InGaAl₂Sb₄ (P-4m2) by PET-OMAD-S+D3(BJ) (machine-learned potential) -> G_H 24.70 GPa, Young's modulus (Voigt–Reuss–Hill average) 64.02 GPa, elastic stiffness coefficient c11 91.17 GPa, elastic stiffness coefficient c12 23.22 GPa, elastic stiffness coefficient c13 42.01 GPa, elastic stiffness coefficient c33 73.87 GPa
MgLaCu₂Al (I-4m2) by PET-OMat-S (machine-learned potential) -> G_H 16.98 GPa, Young's modulus (Voigt–Reuss–Hill average) 46.96 GPa, elastic stiffness coefficient c11 75.55 GPa, elastic stiffness coefficient c12 64.69 GPa, elastic stiffness coefficient c13 58.16 GPa, elastic stiffness coefficient c33 88.57 GPa
ZrSnPt6 (Fm-3m) by PET-OMAD-S (machine-learned potential) -> G_H 83.13 GPa, Young's modulus (Voigt–Reuss–Hill average) 221.0 GPa, highest Gamma-point phonon wavenumber of the calculated cell 179.4 cm⁻¹, excess enthalpy over a mechanical mixture of Pm-3m ZrPt₃ and Pm-3m SnPt₃ 20.93 meV per atom, isotropic Poisson ratio (VRH) 0.329, polycrystalline longitudinal sound velocity 4.266 km/s
Pd₅GeP (P4/mmm) by SevenNet-0 (machine-learned potential) -> G_H 35.25 GPa, Young's modulus (Voigt–Reuss–Hill average) 98.64 GPa, elastic stiffness coefficient c11 202.6 GPa, elastic stiffness coefficient c12 149.1 GPa, elastic stiffness coefficient c13 137.5 GPa, elastic stiffness coefficient c33 210.7 GPa
BaGd₂O₃ (P-3m1) by MACE-MPA-0 (machine-learned potential) (remark: not the ground state) -> G_H 49.49 GPa, Young's modulus (Voigt–Reuss–Hill average) 124.6 GPa, elastic stiffness coefficient c11 161.1 GPa, elastic stiffness coefficient c12 57.66 GPa, elastic stiffness coefficient c13 49.88 GPa, elastic stiffness coefficient c33 141.7 GPa
Cs₄Ca₂MgZnAs₄ (I-42m) by PBEsol -> G_H 13.48 GPa, Young's modulus (Voigt–Reuss–Hill average) 33.64 GPa, highest Gamma-point phonon wavenumber of the calculated cell 265.6 cm⁻¹, excess enthalpy over a mechanical mixture of P-4m2 Cs₂CaMgAs₂ and P-4m2 Cs₂CaZnAs₂ 3.193 meV per atom, isotropic Poisson ratio (VRH) 0.248, polycrystalline longitudinal sound velocity 3.039 km/s
Cu₂Ni₂AsP (P4mm) by PET-OMat-S (machine-learned potential) -> G_H 17.99 GPa, Young's modulus (Voigt–Reuss–Hill average) 51.65 GPa, elastic stiffness coefficient c11 175.6 GPa, elastic stiffness coefficient c12 95.74 GPa, elastic stiffness coefficient c13 110.5 GPa, elastic stiffness coefficient c33 246.5 GPa
Ga₃Al₅As₄Sb₄ (R3m) by PBEsol -> G_H 32.43 GPa, Young's modulus (Voigt–Reuss–Hill average) 82.33 GPa, elastic stiffness coefficient c11 106.4 GPa, elastic stiffness coefficient c12 38.76 GPa, elastic stiffness coefficient c13 31.63 GPa, elastic stiffness coefficient c33 118.6 GPa
CsCl-type CsI, at 1 GPa by r2SCAN -> G_H 9.84 GPa, Young's modulus (Voigt–Reuss–Hill average) 24.80 GPa, elastic stiffness coefficient c11 29.87 GPa, elastic stiffness coefficient c12 10.84 GPa, elastic stiffness coefficient c44 10.07 GPa [observed: CsI (CsCl type, Pm-3m) at ambient pressure: shear modulus = 7.37 GPa (286 K, Hill average from single-crystal constants, ultrasonic pulse), C12 = 6.61 GPa (single crystal, 298 K), C44 = 6.29 GPa (single crystal, 298 K, adiabatic); CsI (Pm-3m) at ambient pressure: C11 = 24.5 GPa (single crystal, 293 K, ultrasonic); CsI (cubic, Pm-3m) at ambient pressure: Young's modulus = 18 GPa (293 K, polycrystal average from single-crystal data)]
Sc2SeTe (R3m) by PET-OMat-S (machine-learned potential) -> G_H 36.94 GPa, Young's modulus (Voigt–Reuss–Hill average) 93.82 GPa, elastic stiffness coefficient c11 106.6 GPa, elastic stiffness coefficient c12 36.13 GPa, elastic stiffness coefficient c13 52.68 GPa, elastic stiffness coefficient c33 121.3 GPa
MgScAu₂Si₂ (P-6m2) by PET-OMAD-S (machine-learned potential) -> G_H 52.71 GPa, Young's modulus (Voigt–Reuss–Hill average) 135.4 GPa, elastic stiffness coefficient c11 210.4 GPa, elastic stiffness coefficient c12 85.01 GPa, elastic stiffness coefficient c13 60.80 GPa, elastic stiffness coefficient c33 135.6 GPa
LaHS₂ (P2₁/m) by PET-MAD-S 1.6 (machine-learned potential) (remark: doubtful: the cell is unstable against strain in DFT) -> G_H 12.39 GPa, Young's modulus (Voigt–Reuss–Hill average) 33.88 GPa, isotropic Poisson ratio (VRH) 0.368, polycrystalline longitudinal sound velocity 3.950 km/s, isotropic aggregate V_S 1.808 km/s, Debye temperature (elastic) 215.3 K
InGa₅NP₄As (R3) by GFN1-xTB (tight binding) -> G_H 36.28 GPa, Young's modulus (Voigt–Reuss–Hill average) 92.88 GPa, elastic stiffness coefficient c11 120.5 GPa, elastic stiffness coefficient c12 48.73 GPa, elastic stiffness coefficient c13 36.38 GPa, elastic stiffness coefficient c33 150.3 GPa
CaS₂O₆ (R3) by rVV10 -> G_H 5.81 GPa, Young's modulus (Voigt–Reuss–Hill average) 15.14 GPa, elastic stiffness coefficient c11 38.11 GPa, elastic stiffness coefficient c12 18.29 GPa, elastic stiffness coefficient c13 -1.39 GPa
Co₂FeSn (P4/mmm) by PET-OMat-S (machine-learned potential) -> G_H 51.90 GPa, Young's modulus (Voigt–Reuss–Hill average) 139.4 GPa, elastic stiffness coefficient c11 224.8 GPa, elastic stiffness coefficient c12 67.13 GPa, elastic stiffness coefficient c13 145.8 GPa, elastic stiffness coefficient c33 187.4 GPa
GeZrSnO6 (Cm) by SevenNet-0+D3(BJ) (machine-learned potential) -> G_H 48.83 GPa, Young's modulus (Voigt–Reuss–Hill average) 131.3 GPa, highest Gamma-point phonon wavenumber of the calculated cell 742.9 cm⁻¹, isotropic Poisson ratio (VRH) 0.344, polycrystalline longitudinal sound velocity 6.038 km/s, isotropic aggregate V_S 2.941 km/s